DFT results

1. amorphous SiO2 with 4.1 OH per nm², C atom (in C12H34N4Zr; bonded to 3 H and N; one of 4 alike) of reacted Zr(NEtMe)4 (turned into C12H34N4Zr (with H2 from the slab, on O)), coverage 0.69 per nm²: HSE06 ΔSCF on r2SCAN+rVV10 geometries (remark: its lab check passed, but had no case like this; one small patch, and a learned potential made the glass; the surface is metastable, as it has a lower form; other products may be lower) C 1s binding energy (referenced to the vacuum level of the adsorbate-free surface, calibrated to one measured line) 291.54 eV
2. (-111)-oriented monoclinic HfO2 after surface hydroxylation (2.3 × 10¹⁴ terminal and 2.3 × 10¹⁴ bridging OH groups/cm²), C atom (in C6H17HfN2O; bonded to 3 H and C; one of 2 alike) of the adsorbed product of the step O-Hf(NEtMe)3* + H2O → O-Hf(NEtMe)2(OH)* + HNEtMe (earlier: Hf(NEtMe)4 binds at O-H and loses NEtMe as HNEtMe), adsorbed at a surface density of 0.76 × 10¹⁴ per cm²: HSE06 ΔSCF on r2SCAN+rVV10 geometries (remark: its lab check passed, but had no case like this; the product may have lower forms) C 1s binding energy (referenced to the vacuum level of the adsorbate-free surface, calibrated to one measured line) 290.04 eV
3. clean (110) surface of molybdenum, C atom (bonded to O and W, and to 3 Mo of the surface; C-O 1.26 Å, C-W 2.23 Å, C-surface Mo 2.08 to 2.60 Å) of intact adsorbed W(CO)6, adsorbed at a surface density of 0.89 × 10¹⁴ per cm²: r2SCAN ΔSCF on r2SCAN+rVV10 geometries (remark: its lab check passed, but had no case like this; partly dissociated, with a bond stretched by over 18%) C 1s binding energy (referenced to the Fermi level, calibrated to one measured line) 284.90 eV
4. bare AlN (10-10) substrate, C atom (in C2H6N; bonded to 3 H and N; C-N 1.47 Å) of the adsorbed product of the step Hf(NMe2)4 → Hf(NMe2)3* + NMe2*, adsorbed at a surface density of 1.08 × 10¹⁴ per cm²: HSE06 ΔSCF on r2SCAN+rVV10 geometries (remark: its lab check passed, but had no case like this; the product may have lower forms) C 1s binding energy (referenced to the vacuum level of the adsorbate-free surface, calibrated to one measured line) 289.94 eV
5. gaseous neopentane, C atom (bonded to 4 C), free molecule: PBEsol ΔSCF on r2SCAN+rVV10 geometries vacuum-referenced C 1s core-level binding energy calibrated against one experimental peak 290.85 eV, C 1s chemical shift referenced to the carbon atom bonded to 4 H in the free CH4 molecule 0.01 eV
6. β-Si3N4(0001) surface with 6.0 NH2 and 6.0 NH groups per nm², C atom (in C8H11O2Si; bonded to H and 2 C; one of 5 alike) of the adsorbed product of the step N-H* + SiPh(OMe)3 → N-SiPh(OMe)2* + MeOH, adsorbed at a surface density of 0.67 × 10¹⁴ per cm²: HSE06 ΔSCF on r2SCAN+rVV10 geometries (remark: its lab check passed, but had no case like this; the product may have lower forms) C 1s binding energy (referenced to the vacuum level of the adsorbate-free surface, calibrated to one measured line) 289.05 eV
7. Ru(0001) with 1 ML of H in fcc sites, C atom (in C7H20NSi, which has no bond to the surface; bonded to 3 H and Si; C-Si 1.85 Å; one of 2 alike) of reacted SiMe3(NEt2) (turned into C7H20NSi (with H from the slab, with no bond to the surface)), adsorbed at a surface density of 0.99 × 10¹⁴ per cm²: RPBE ΔSCF on r2SCAN+rVV10 geometries (remark: its lab check passed, but had no case like this; other products may be lower; the hole is probably overscreened in this small cell; a charge-transfer final state, so the main line may lie higher) C 1s binding energy (referenced to the Fermi level, calibrated to one measured line) 285.47 eV
8. amorphous Al2O3 with 7.2 OH per nm², C atom (bonded to 2 H and 2 C; C-C 1.52 to 1.53 Å) of intact adsorbed butanal, coverage 0.90 per nm²: PBEsol ΔSCF on r2SCAN+rVV10 geometries (remark: one small patch, and a learned potential made the glass; the surface is metastable, as it has a lower form) C 1s binding energy (referenced to the vacuum level of the adsorbate-free surface, calibrated to one measured line) 291.09 eV
9. Si(100)-(2×1) with the dangling bond of every dimer atom saturated by one Cl, C atom (in CH3; bonded to 3 H, and to Si of the surface) of reacted AlMe2(OiPr) (split into C4H10AlClO (with Cl from the slab, with no bond to the surface) and CH3 (on Si)), adsorbed at a surface density of 0.85 × 10¹⁴ per cm²: r2SCAN ΔSCF on r2SCAN+rVV10 geometries (remark: its lab check passed, but had no case like this; other products may be lower) C 1s binding energy (referenced to the vacuum level of the adsorbate-free surface, calibrated to one measured line) 289.33 eV
10. bare TiN (100) substrate, C atom (bonded to H, O and 2 C) of intact adsorbed AlMe2(OiPr), adsorbed at a surface density of 0.86 × 10¹⁴ per cm²: RPBE ΔSCF on r2SCAN+rVV10 geometries (remark: its lab check passed, but had no case like this; the hole is probably overscreened in this small cell) C 1s binding energy (referenced to the Fermi level, calibrated to one measured line) 287.70 eV
11. bare RuAl (110) substrate, C atom (in C6H18N3Sn; bonded to 3 H and N; C-N 1.44 Å; one of 5 alike) of reacted Sn(NMe2)4 (split into C6H18N3Sn (on Al and Ru) and C2H6N (on Al and Ru)), adsorbed at a surface density of 1.00 × 10¹⁴ per cm²: r2SCAN ΔSCF on r2SCAN+rVV10 geometries (remark: its lab check passed, but had no case like this; other products may be lower) C 1s binding energy (referenced to the Fermi level, calibrated to one measured line) 285.08 eV
12. clean (111) surface of iridium, C atom (bonded to 3 H and Al, and to Ir of the surface) of intact adsorbed AlMe2Cl, adsorbed at a surface density of 0.98 × 10¹⁴ per cm²: RPBE ΔSCF on r2SCAN+rVV10 geometries (remark: its lab check passed, but had no case like this; partly dissociated, with a bond stretched by over 18%) C 1s binding energy (referenced to the Fermi level, calibrated to one measured line) 283.64 eV